Crystal & Space group & Method & Remark & CBM effective mass [m_0] \\
\hline
Zr3TiO8 & Pmm2 & r²SCAN & doubtful & 2.68 \\